First-principles data

a collision-limit estimate on ωB97M(2)//PBE0-D3(BJ) run on gas-phase reaction LaCp2Me → LaCp2 + Me (remark: not checked against measurements) finished: log10 of an upper bound on the high-pressure rate constant in s⁻¹ at 200 °C = -11.2, log10 of an upper bound on the high-pressure rate constant in s⁻¹ at 300 °C = -6.1, log10 of an upper bound on the high-pressure rate constant in s⁻¹ at 400 °C = -2.6
a collision-limit estimate on CCSD(T)//PBE0-D3(BJ) run on gas-phase reaction WCl5(NMe2) → WCl5 + NMe2 (remark: not checked against measurements; spin-orbit coupling is treated only roughly) finished: log10 of an upper bound on the high-pressure rate constant in s⁻¹ at 300 °C = -0.4, log10 of an upper bound on the high-pressure rate constant in s⁻¹ at 400 °C = 2.5
a collision-limit estimate on ωB97M-V//PBE0-D3(BJ) run on gas-phase reaction W(CO)5(NH3) → W(CO)4(NH3) + CO (remark: not checked against measurements) finished: log10 of an upper bound on the high-pressure rate constant in s⁻¹ at 200 °C = 0.2, log10 of an upper bound on the high-pressure rate constant in s⁻¹ at 300 °C = 3.3, log10 of an upper bound on the high-pressure rate constant in s⁻¹ at 400 °C = 5.6
a collision-limit estimate on PBE0-D3(BJ) run on gas-phase reaction Hf(OMe)3(OEt) → Hf(OMe)3 + OEt (remark: not checked against measurements) finished: log10 of an upper bound on the high-pressure rate constant in s⁻¹ at 200 °C = -31.1, log10 of an upper bound on the high-pressure rate constant in s⁻¹ at 300 °C = -22.1, log10 of an upper bound on the high-pressure rate constant in s⁻¹ at 400 °C = -15.8
a collision-limit estimate on ωB97M-V//PBE0-D3(BJ) run on gas-phase reaction InMeCl2 → InMeCl + Cl (remark: not checked against measurements) finished: log10 of an upper bound on the high-pressure rate constant in s⁻¹ at 200 °C = -26.0, log10 of an upper bound on the high-pressure rate constant in s⁻¹ at 300 °C = -18.5, log10 of an upper bound on the high-pressure rate constant in s⁻¹ at 400 °C = -13.3
a collision-limit estimate on CCSD(T)//PBE0-D3(BJ) run on gas-phase reaction [Cd(OEt)2]2 → 2 Cd(OEt)2 (remark: not checked against measurements) finished: log10 of an upper bound on the high-pressure rate constant in s⁻¹ at 200 °C = 1.1
a collision-limit estimate on ωB97M(2)//PBE0-D3(BJ) run on gas-phase reaction AuMe3(PF3) → AuMe3 + PF3 (remark: not checked against measurements) finished: log10 of an upper bound on the high-pressure rate constant in s⁻¹ at 200 °C = 6.3, log10 of an upper bound on the high-pressure rate constant in s⁻¹ at 300 °C = 8.5, log10 of an upper bound on the high-pressure rate constant in s⁻¹ at 400 °C = 10.0
a collision-limit estimate on ωB97M-V//PBE0-D3(BJ) run on gas-phase reaction Hf(OMe)3(SMe) → Hf(OMe)3 + SMe (remark: not checked against measurements) finished: log10 of an upper bound on the high-pressure rate constant in s⁻¹ at 200 °C = -21.9, log10 of an upper bound on the high-pressure rate constant in s⁻¹ at 300 °C = -14.7, log10 of an upper bound on the high-pressure rate constant in s⁻¹ at 400 °C = -9.7
a collision-limit estimate on CCSD(T)//PBE0-D3(BJ) run on gas-phase reaction TiF(OMe)3 → Ti(OMe)3 + F (remark: not checked against measurements) finished: log10 of an upper bound on the high-pressure rate constant in s⁻¹ at 200 °C = -44.2, log10 of an upper bound on the high-pressure rate constant in s⁻¹ at 300 °C = -33.3, log10 of an upper bound on the high-pressure rate constant in s⁻¹ at 400 °C = -25.7
a collision-limit estimate on PBE0-D3(BJ) run on the gas-phase reaction MgCp(OtBu) → MgCp + OtBu (remark: not checked against measurements) finished: log10 of an upper bound on the high-pressure rate constant in s⁻¹ at 200 °C = -23.7, log10 of an upper bound on the high-pressure rate constant in s⁻¹ at 300 °C = -16.4, log10 of an upper bound on the high-pressure rate constant in s⁻¹ at 400 °C = -11.2
a collision-limit estimate on ωB97M(2)//PBE0-D3(BJ) run on the gas-phase reaction Zn(acac)2(NH3) → Zn(acac)2 + NH3, acac: acetylacetonato (remark: not checked against measurements; at the collision or kT/h limit) finished: log10 of an upper bound on the high-pressure rate constant in s⁻¹ at 300 °C = 13.1
a collision-limit estimate on ωB97M-V//PBE0-D3(BJ) run on the gas-phase reaction ZrCl(OMe)3 → ZrCl(OMe)2 + OMe (remark: not checked against measurements) finished: log10 of an upper bound on the high-pressure rate constant in s⁻¹ at 200 °C = -32.5, log10 of an upper bound on the high-pressure rate constant in s⁻¹ at 300 °C = -23.4, log10 of an upper bound on the high-pressure rate constant in s⁻¹ at 400 °C = -17.0